{"formula": "V2TiO6", "sg": "P4_2/mnm", "xc": "r²SCAN+U", "largest local moment [μ_B]": 0.83, "saturation magnetisation μ_0M_s [T]": 0.26, "energy of the lowest non-ferromagnetic order relative to the ferromagnetic state [meV per magnetic atom]": 5}
{"formula": "bixbyite Al2O3", "xc": "PBEsol", "crystallographic density Dx [g cm⁻³]": 3.83, "decomposition energy (negative if stable) [meV/atom]": 35, "measured": "Al2O3 (phase not stated): density 3.98 g/cm³"}
{"formula": "W2BiLaO9", "sg": "P2_1/c", "case": "nonmagnetic calculation", "xc": "r²SCAN", "ΔHf [eV atom⁻¹]": -2.48}
{"formula": "MoO3", "sg": "C2/c", "xc": "r²SCAN", "crystallographic density Dx [g cm⁻³]": 4.01, "cohesion energy [eV atom⁻¹]": 5.57, "measured": "MoO3 (orthorhombic, Pnma): density 4.69 g/cm³, cohesive energy 2136 kJ/mol (atomization energy at 0 K)"}
{"formula": "Ag4Ba2Se5", "sg": "C2/m", "xc": "r²SCAN+rVV10", "modulus of rigidity [GPa]": 15, "elastic modulus (E) [GPa]": 40}
{"formula": "CuO2", "sg": "Pbca", "case": "bands: r2scan, kelvin: 600", "xc": "r²SCAN+DMFT on the frontier bands at 600 K, paramagnetic", "band gap in the paramagnetic state (frontier-band DMFT) [eV]": 1.4, "persistent local magnetic moment along one axis in the paramagnetic state (frontier-band DMFT) [μ_B]": 1}
{"formula": "MgTi2N2", "sg": "P4/nmm", "case": "(001) surface", "xc": "r²SCAN", "remark": "on (001), nearest to Mg", "ΔE‡_diss from H2O(g) (r²SCAN) [eV]": 0.01, "r²SCAN barrier height ΔE‡ for dissociating adsorbed H2O [eV]": 0.48, "r2SCAN transition-state energy for H2O dissociation [eV]": 0.01}
{"formula": "Sc4Ti3WN8", "sg": "R-3m", "xc": "r²SCAN", "ΔHf [eV atom⁻¹]": -1.86}